Calculated properties

The 30-degree Shockley partial in InP (indium(III) phosphide) (F-43m) (Burgers vector 1/6⟨112⟩, line along ⟨110⟩, glide plane (111), core structure: glide set, unreconstructed, dipole array with cores 20 Å apart) was studied in r2SCAN meta-GGA (remark: this method missed its lab check; the cell has little or no gap, so it may not be converged; the structures' cores lie at unlike spacings), where its E<sub>core</sub> − E<sub>core</sub>(lowest structure in r2SCAN), In/P core average equals 0.071 eV/Å. Within B2GP-PLYP-D3(BJ)//ωB97X-D3(BJ), the MoO + Br⁻ channel of DEA to gaseous MoOBr (remark: not checked against measurements) is found to have a thermochemical onset at 0 K of 0.97 eV. Within HSE06 on r2SCAN geometries, an O atom (bonded to 2 Ga and 1 Zn; 3.47 Å from the defect) at interstitial H (charge -1; as a hydroxyl; nearest metals Ga at 2.4 Å, In at 2.5 Å, Zn at 2.5 Å, In at 2.8 Å and In at 2.8 Å) in amorphous InGaZnO<sub>4</sub> generated with a cooling rate of 270 K/ps (remark: such values missed their lab check; a learned potential made the glass; metals trap two of the electrons, and in HSE06 such forms are almost never as stable as charge +1; includes a lasting rearrangement of the glass) is found to have a ¹⁷O NMR quadrupolar coupling parameter C_Q of 5.00 MHz. Within PBEsol on r2SCAN+rVV10 geometries, a rutile-type TiO<sub>2</sub>–SnO<sub>2</sub> superlattice with (100) interfaces (1 and 1 cation planes in turn, stress-free, space group Cmm2, the ideal rutile cell's axes) (remark: not checked against measurements) is found to have an average Born effective charge of O along the a axis of -2.50 e, a mean oxygen dynamical effective charge along the b axis of -2.50 e and an average c-axis Born charge of oxygen of -2.86 e. The etch step ClF3(g) → Cl (on 3 Ru) + F (on 2 Ru) + 2 F (each on 3 Ru) (ClF3 breaking its Cl-F bond) on bare Ru(0001) (1.01 nm² cell) was studied in r2SCAN+rVV10 (remark: not checked against measurements), where its ΔE from the separated reactants to the product equals -10.22 eV. Within HSE06 ΔSCF on r2SCAN geometries, an O atom (neighbours Ga at 1.93 Å (which has 5 O), Zn at 2.02 Å (5 O), In at 2.24 Å (6 O), In at 2.26 Å (6 O)) in amorphous multicomponent oxide with In, Ga and Zn cations in a mole ratio of 4:2:3 (undefected host, quenched structure no. 2) (remark: not checked against measurements; a learned potential made the glass) is found to have a ΔE<sub>B</sub>(O 1s) with respect to the pristine-film O average of -0.35 eV. A boron interstitial in zinc-blende cadmium(II) sulfide (F-43m) was studied in HSE06 hybrid DFT (remark: a lower state may be missing; this method missed its lab check), where its most positive stable charge state equals 3 e and its minimum stable charge state equals 0.00 e. The reaction Al-N + NH3 → Al-NH2 + H-N of one molecule with one Al-N bond in non-crystalline AlN (single representative site, r(Al–N) = 1.9 Å, 4 N on the attacked Al, 4 Al on the leaving N, angles to the bond 112°/116°/121°) was studied in PBE0-D3(BJ) on r2SCAN+rVV10 geometries (remark: barely checked against measurements; a learned potential made the glass; other bonds change too; probably about 0.2 eV too low, to judge by coupled cluster on molecules; the search is unsure in glasses with a metal; next to no barrier is left with zero-point energy; the attacked bond doesn't fully break), where its E<sub>act</sub> with respect to the molecule's most favorable state next to the bond equals 0.13 eV. Within PBE0-D3(BJ) on r2SCAN+rVV10 geometries, the reaction Si-N + HF → Si-F + H-N of one molecule with one Si-N bond in non-crystalline Si<sub>4</sub>O<sub>5</sub>N<sub>2</sub> (at one 1.84 Å Si–N bond selected for a low-energy product, attacked Si coordinated by 3 O and 1 N, leaving N by 3 Si at 110° and 142° to that bond) (remark: barely checked against measurements; a learned potential made the glass; probably about 0.2 eV too low, to judge by coupled cluster on molecules) is found to have a barrier height ΔE‡ relative to the infinitely separated molecule and glass of 0.32 eV and an E<sub>act</sub> with respect to the molecule's most favorable state next to the bond of 0.34 eV. anatase-phase TiO<sub>2</sub> with 1 Ti replaced by Zn and 2 O replaced by F in a cell of 8 formula units (most stable ordering identified (P-42m), optimized at zero stress, undistorted anatase axes labeled so that a ≤ b) was studied in DFT-LDA (remark: the same calculation in r2SCAN+rVV10 missed its lab check), where its a-axis soft-mode frequency equals 67 1/cm, its frequency of the b-polarised soft phonon equals 67 1/cm, its wavenumber of the soft transverse optical phonon polarised along c equals 309 1/cm, its soft-mode share of the a-axis lattice permittivity equals 0.10, its soft-mode fraction of the ionic dielectric constant along b equals 0.10 and its ratio of the soft-mode dielectric strength to the ionic permittivity along c equals 0.28. a layer of atomic F on the Si-terminated CoSi2(111) surface (4.0 × 10¹⁴ F atoms/cm²) was studied in RPBE on rescaled rev-vdW-DF2 geometries (remark: the same calculation in rev-vdW-DF2 missed its lab check on pure metals; the thin clean slab is slightly more stable with its upper planes slid), where its mean adsorption energy per F atom (F taken from gaseous HF minus ½ H2, negative if exothermic) equals -1.04 eV. A Ga atom (neighbours O at 1.81, 1.85, 1.86 and 1.92 Å; nearest metal Ga at 2.90 Å; 4.75 Å from the defect) at an O vacancy (charge +1; the missing O was bonded to 1 In, 2 Ga and 1 Zn; nearest metals In at 2.1 Å, Ga at 2.4 Å, Zn at 2.6 Å, Ga at 2.8 Å and Zn at 3.2 Å) in amorphous In-Ga-Zn oxide (In:Ga:Zn = 1:4:1) was studied in r2SCAN meta-GGA (remark: not checked against measurements; a learned potential made the glass; this method's Ga and In couplings were 30 to 70% too small in two measured radicals; the isotropic part lacks core polarization; this form is never the stable one in HSE06), where its isotropic average Tr(A)/3 of the ⁶⁹Ga hyperfine tensor equals 98.0 MHz, its gallium-69 principal hyperfine value of least magnitude equals 96.0 MHz, its intermediate-magnitude principal value of the ⁶⁹Ga hyperfine tensor equals 96.0 MHz and its ⁶⁹Ga hyperfine principal value (largest in magnitude) equals 104 MHz. The etch step HCl(g) → Cl (on 1 Zn) + H (on 1 O) (HCl splitting its H-Cl bond, starting over Zn and O) on bare wurtzite ZnO(10-10) (1.34 nm² cell) was studied in HSE06-D3(BJ)//r2SCAN+rVV10, where its theoretical band gap of the thin slab before the reaction step, including surface states equals 2.51 eV, its E<sub>HOMO</sub> − E<sub>vac</sub> of the slab before reaction equals -6.72 eV, its lowest unoccupied level of the slab relative to the vacuum level before reaction equals -4.21 eV and its theoretical band gap of the thin slab with adsorbed products, including surface states equals 2.54 eV. An O atom (bonded to 2 In and 2 Zn; to 1 In and 3 Zn without the defect; 2.97 Å from the defect) at an O vacancy holding one H (charge -1; as H on metal; the missing O was bonded to 1 In and 2 Zn; nearest metals Zn at 1.9 Å, Zn at 2.2 Å, In at 2.4 Å, In at 2.8 Å and Zn at 3.1 Å) in amorphous multicomponent oxide with In, Ga and Zn cations in a mole ratio of 2:1:3 was studied in HSE06 on r2SCAN geometries (remark: such values missed their lab check; a learned potential made the glass; it may ionize in a larger cell; metals trap two of the electrons, and in HSE06 such forms are almost never as stable as charge +1; the sign means little, as η is near 1), where its ¹⁷O NMR quadrupolar coupling parameter C_Q equals 1.72 MHz. Within B2GP-PLYP-D3(BJ)//ωB97X-D3(BJ), the gas-phase dissociative ionization e⁻ + VO(OiPr)3 → VO(OiPr)2 + OiPr⁺ (rearranged) + 2 e⁻ (remark: not checked against measurements) is found to have a thermochemical onset at 0 K of 9.85 eV. an isolated pair of neutral Co and Rb atoms (lowest electronic state found, positive if the Rb end is positive) was studied in scalar-relativistic r2SCAN, where its dipole moment at a separation of 2 Å equals 6.15 D, its dipole moment at a separation of 2.2 Å equals 6.53 D and its dipole moment at a separation of 2.4 Å equals 6.80 D. Within PBE0-D3(BJ)//ωB97X-D3(BJ), the gas-phase dissociative electron attachment e⁻ + AlCpH2 → AlCpH⁻ (rearranged) + H (remark: not checked against measurements) is found to have a thermochemical onset at 0 K of 2.13 eV. Within LC-ωPBE-D3(BJ)/SMD//B3LYP-D4, the aqueous transformation of the reactants H<sub>2</sub>O and In(OH)<sub>2</sub>(OInF(OH)(H<sub>2</sub>O))(H<sub>2</sub>O) into the products InF(OH)<sub>2</sub>(H<sub>2</sub>O) and In(OH)<sub>3</sub>(H<sub>2</sub>O) (undissociated species, c = 1 mol/L, pure H2O as implicit solvent only) (remark: checked against only a few measurements) is found to have a G(products) − G(reactants) at 25 °C of 35.9 kJ mol⁻¹. Within r2SCAN + T-matrix and Boltzmann transport, Pd on C's site in 3C-SiC (F-43m) (charge +2, no free-carrier scattering, 1e20 defects/cm³) (remark: this method missed its lab check on dopants that give free carriers; the defect's scattering is probably a little low; may not be converged in the phonon mesh) is found to have a phonon heat conductivity at a temperature of 200 K of 249 W/(m K), a phonon heat conductivity at a temperature of 400 K of 167 W/(m K) and a phonon heat conductivity at a temperature of 600 K of 125 W/(m K). the O<sub>2</sub>_ad → 2 O_ad step on the Si-terminated IrSi(011) slab (bulk cell with b < a < c) was studied in harmonic transition-state theory on r2SCAN+rVV10//rev-vdW-DF2 (remark: the same calculation in rev-vdW-DF2 missed its lab check on barriers; it probably has a faster way to split), where its log10(k<sub>1</sub>/s⁻¹), forward step, T = 200 °C equals 12.6, its log10(k<sub>1</sub>/s⁻¹), forward step, T = 300 °C equals 12.7, its log10(k<sub>1</sub>/s⁻¹), forward step, T = 400 °C equals 12.8, its log10 of the backward rate constant in site⁻¹ s⁻¹ at 300 °C and unit coverages equals -9.2 and its common logarithm of the reaction probability per molecule striking the surface from the gas at 300 °C equals 0.0. a-In-Zn-O (In:Zn = 5:1) containing an O_i defect (at a site where it rests at charge 0 as a peroxide ion, with O bonded to In at 2.26 Å, In at 2.33 Å, and O bonded to Zn at 2.06 Å, In at 2.29 Å, In at 2.36 Å, Fermi level at the conduction band minimum, against ½O2) was studied in r2SCAN meta-GGA (remark: a learned potential made the glass; not checked against measurements, and a related check on crystals missed; a single hole may be bound too weakly; one site in one model), where its ΔE<sub>f</sub> (charge -1) equals -0.05 eV. the gas-phase reaction SnH3(nPr) → SnH2 + C3H8 was studied in transition-state theory on PBE0-D3(BJ) (remark: not checked against measurements), where its base-10 logarithm of the high-pressure limiting rate constant (in s⁻¹) at 200 °C equals -10.4, its base-10 logarithm of the high-pressure limiting rate constant (in s⁻¹) at 300 °C equals -6.2 and its base-10 logarithm of the high-pressure limiting rate constant (in s⁻¹) at 400 °C equals -3.2. The etch step (*N)2(*NH)Si(OH) + HF(g) → (*N)2SiF(OH)···*NH2 (HF adding across the Si-N back bond (to *NH)) on OH/NH-terminated β-Si<sub>3</sub>N<sub>4</sub>(0001) (6.0 OH/nm², 6.0 NH/nm²) (A<sub>cell</sub> = 1.50 nm²) was studied in transition-state theory on rev-vdW-DF2//r2SCAN+rVV10 (remark: r2SCAN+rVV10 missed its lab check on barriers; the surface is metastable, as it has a lower form), where its log10 of the forward rate per vacant site (s⁻¹) from the gas at a reactant partial pressure of 1 Torr and 25 °C equals -8.1, its log10 of the forward rate per vacant site (s⁻¹) from the gas at a reactant partial pressure of 1 Torr and 250 °C equals -3.7, its log10 of the forward rate per vacant site (s⁻¹) from the gas at a reactant partial pressure of 1 Torr and 600 °C equals -1.3, its log10 k (k in s⁻¹, reaction from the adsorbed state, 25 °C) equals -6.5, its log10 k (k in s⁻¹, reaction from the adsorbed state, 250 °C) equals 1.6 and its log10 k (k in s⁻¹, reaction from the adsorbed state, 600 °C) equals 5.8. One CH4 molecule in Si<sub>22</sub>C<sub>22</sub>O<sub>33</sub>H<sub>66</sub> supercell representing low-k OSG (SiCOH) with one terminal methyl per Si (TS geometry at one supercell's bottleneck, centred 1.79 Å from the nearest atom of the empty host, with a closest H–O contact of 2.25 Å) was studied in r2SCAN+rVV10 (remark: the glass is a bond-switching model; one of the path's saddles is unconfirmed, so the barrier may be too low; a lower path may be missing), where its net AIM charge on the molecule equals 0.00 e, its maximum bond length in the molecule equals 1.089 Å, its maximum atomic displacement of the glass equals 2.24 Å, its energy cost of deforming the glass equals 0.40 eV and its residual network strain energy once the penetrant is removed equals 0.12 eV.